Simulation summary

formula & symmetry & theory & remark & E$_{mix}$ (ref. NaLaZr$_2$O$_6$ and NaLaHf$_2$O$_6$, both Imm2) [meV/atom] \\
\hline
NaLaHfZrO$_6$ & Cm & PBE & doubtful: it includes the strain energy of another functional's geometry & -0.178 \\